Calculated properties

Formula & Case & Theory & Remark & Result \\
\hline
amorphous Ga$_{2}$O$_{3}$ (a-Ga$_{2}$O$_{3}$) & O atom (bonded to 3 Ga; 2.48 Å from the defect) at an O vacancy (charge +2; the missing O was bonded to 2 Ga; nearest metals Ga at 2.4 Å, Ga at 2.7 Å, Ga at 3.0 Å, Ga at 3.3 Å and Ga at 3.5 Å) & HSE06 on r2SCAN geometries & such values missed their lab check; a learned potential made the glass & C_Q (e²qQ/h) of ¹⁷O 5.09 MHz \\
amorphous oxide with a metal composition of In:Ga:Zn = 5:1:3 & O atom (of a hydroxyl; neighbours Zn at 2.04 Å (which has 4 O), In at 2.17 Å (5 O), In at 2.25 Å (6 O); H at 1.006 Å; 1.01 Å from the defect) at interstitial H (charge -1; as a hydroxyl; nearest metals Zn at 2.7 Å, In at 2.8 Å, In at 2.8 Å, In at 2.8 Å and Zn at 2.9 Å) & HSE06 on r2SCAN geometries & such values missed their lab check; a learned potential made the glass; it may ionize in a larger cell; metals trap two of the electrons, and in HSE06 such forms are almost never as stable as charge +1; includes a lasting rearrangement of the glass & C_Q (e²qQ/h) of ¹⁷O -4.44 MHz; asymmetry parameter η of the electric field gradient tensor 0.55 \\
amorphous InGaZnO$_{4}$ (a-InGaZnO$_{4}$) & O atom (bonded to 1 In and 3 Zn; 3.30 Å from the defect) at an O vacancy holding one H (charge +1; as H on metal; the missing O was bonded to 1 In and 3 Zn; nearest metals Zn at 1.9 Å, Zn at 2.0 Å, In at 2.0 Å, Zn at 2.8 Å and Zn at 3.3 Å) & DFT (r2SCAN) & such values missed their lab check; a learned potential made the glass; includes a lasting rearrangement of the glass; the sign means little, as η is near 1 & C_Q (e²qQ/h) of ¹⁷O 2.41 MHz; asymmetry parameter η of the electric field gradient tensor 0.98 \\
amorphous Ga-Zn oxide (Ga:Zn = 1:1) & O atom (bonded to 4 Zn; 3.04 Å from the defect) at an O vacancy holding one H (charge +1; as H on metal; the missing O was bonded to 2 Ga and 2 Zn; nearest metals Zn at 1.8 Å, Zn at 2.0 Å, Ga at 2.5 Å, Zn at 3.0 Å and Ga at 3.0 Å) & DFT (r2SCAN) & such values missed their lab check; a learned potential made the glass & C_Q (e²qQ/h) of ¹⁷O -0.65 MHz; asymmetry parameter η of the electric field gradient tensor 0.43 \\
amorphous In-Ga-Zn oxide (In:Ga:Zn = 1:4:1) & O atom (bonded to 2 In and 1 Ga; 3.01 Å from the defect) at an O vacancy (charge 0; the missing O was bonded to 1 In and 2 Ga; nearest metals Ga at 1.6 Å, Ga at 1.7 Å, In at 2.0 Å, Ga at 3.0 Å and Ga at 3.3 Å) & HSE06 on r2SCAN geometries & such values missed their lab check; a learned potential made the glass & C_Q (e²qQ/h) of ¹⁷O 4.56 MHz \\
amorphous oxide with a metal composition of In:Ga:Zn = 5:1:6 & O atom (bonded to 1 In and 3 Zn; 3.54 Å from the defect) at interstitial H (charge +1; as a hydroxyl; nearest metals In at 2.6 Å, In at 2.6 Å, In at 2.7 Å, In at 2.8 Å and Zn at 3.5 Å) & LAK on r2SCAN geometries & such values missed their lab check; a learned potential made the glass; includes a lasting rearrangement of the glass & C_Q (e²qQ/h) of ¹⁷O -1.22 MHz \\
amorphous oxide with a metal composition of In:Ga:Zn = 2:1:3 & O atom (bonded to 1 In and 3 Zn; 3.72 Å from the defect) at an O vacancy holding two H (charge +2; as one H on metal and a hydroxyl; the missing O was bonded to 1 In and 2 Zn; nearest metals Zn at 1.9 Å, In at 2.2 Å, Zn at 2.4 Å, In at 3.1 Å and Zn at 3.6 Å) & LAK on r2SCAN geometries & such values missed their lab check; a learned potential made the glass & C_Q (e²qQ/h) of ¹⁷O 4.14 MHz \\
amorphous gallium zinc oxide with an atomic Ga:Zn ratio of 1:5 & O atom (bonded to 1 Ga and 3 Zn; 2.81 Å from the defect) at interstitial H (charge -1; as H on metal; nearest metals Zn at 1.6 Å, Zn at 1.8 Å, Zn at 2.6 Å, Ga at 2.9 Å and Zn at 3.2 Å) & LAK on r2SCAN geometries & such values missed their lab check; a learned potential made the glass; usually not the lowest form at this charge & C_Q (e²qQ/h) of ¹⁷O -3.20 MHz \\
amorphous In-Ga-Zn oxide (In:Ga:Zn = 2:1:2) & O atom (bonded to 2 In, 1 Ga and 1 Zn; 3.54 Å from the defect) at an O vacancy holding two H (charge +2; as one H on metal and a hydroxyl; the missing O was bonded to 2 In and 2 Zn; nearest metals In at 2.2 Å, In at 2.6 Å, Zn at 2.7 Å, Zn at 3.0 Å and In at 3.8 Å) & LAK on r2SCAN geometries & such values missed their lab check; a learned potential made the glass; the structure isn't a minimum in HSE06 & C_Q (e²qQ/h) of ¹⁷O -1.55 MHz \\
amorphous oxide with a metal composition of In:Ga:Zn = 4:1:1 & O atom (bonded to 1 In, 1 Ga and 2 Zn; 3.80 Å from the defect) at an O vacancy holding one H (charge +1; as H on metal; the missing O was bonded to 2 In, 1 Ga and 1 Zn; nearest metals In at 2.1 Å, Ga at 2.1 Å, In at 2.2 Å, Zn at 2.4 Å and Zn at 3.4 Å) & LAK on r2SCAN geometries & such values missed their lab check; a learned potential made the glass & C_Q (e²qQ/h) of ¹⁷O 2.22 MHz \\
amorphous indium zinc oxide with an atomic In:Zn ratio of 1:3 & O atom (bonded to 4 Zn at 1.94 to 2.22 Å), quenched, defect-free, sample ID 2 & HSE06 on r2SCAN geometries & such values missed their lab check; a learned potential made the glass & C_Q (e²qQ/h) of ¹⁷O 3.13 MHz \\
amorphous oxide with a metal composition of In:Ga:Zn = 2:2:1 & O atom (bonded to 1 In, 1 Ga and 1 Zn at 1.79 to 2.05 Å), quenched, defect-free, sample ID 2 & HSE06 on r2SCAN geometries & such values missed their lab check; a learned potential made the glass & C_Q (e²qQ/h) of ¹⁷O 5.63 MHz \\